Simulation summary

r2SCAN+rVV10 predicts that isolated Re atom on substrate-free 1H-MoS2 single layer with a through-thickness S divacancy, one S atom missing from each face at the same lateral site (remark: this method missed its lab check) has an energy relative to bulk Re (at its deepest site) of 3.48 eV, an energy relative to bulk Re (at the transition state for passing through) of 5.78 eV, an energy relative to an adatom on the pristine sheet (at its deepest site) of -2.79 eV and an energy relative to an adatom on the pristine sheet (at the transition state for passing through) of -0.48 eV. r2SCAN+rVV10 gives Re single atom + 21.8° 5/7 tilt GB (B-B bonds) in free-standing h-BN monolayer (remark: this method missed its lab check) an energy relative to bulk Re (at its deepest site) of 6.63 eV, an energy relative to bulk Re (at the transition state for passing through) of 8.58 eV, an energy relative to an adatom on the pristine sheet (at its deepest site) of -1.11 eV and an energy relative to an adatom on the pristine sheet (at the transition state for passing through) of 0.84 eV.